Calculated properties

Ti₃NbO₈ (#65), substitutional In on the Ti site (site 1 of 2), 1-in-6 replacement by optB88-vdW (remark: doubtful) → N(E) within ~0.4 eV of E_F 0.219 states/eV per atom
SiC (#194), neutral C vacancy defect, supercell size: 36 atoms by revPBE (remark: doubtful) → N(E) within ~0.4 eV of E_F 0.084 states/eV per atom
TaNbN2 (P-6m2), F substituting for N (next to 6 Nb), 25% F by r2SCAN+SOC → N(E) within ~0.4 eV of E_F 0.338 states/eV per atom
LaPd2Sb2 (P4/nmm), Ge substituting for Sb (5-fold site), 6.25% Ge by WC → N(E) within ~0.4 eV of E_F 0.420 states/eV per atom
Zr₂Hf₃N₅ (#166) by LDA → N(E) within ~0.4 eV of E_F 0.308 states/eV per atom
LiPd2Sn (Fm-3m), Au substituting for Pd, 1 in 16 by LDA → N(E) within ~0.4 eV of E_F 0.403 states/eV per atom
AlWNbC (#186), substitutional Pb on the Al site, 1-in-8 replacement by GGA-PBEsol → N(E) within ~0.4 eV of E_F 0.491 states/eV per atom
Ni₆As₂P (#174) by r²SCAN → N(E) within ~0.4 eV of E_F 0.531 states/eV per atom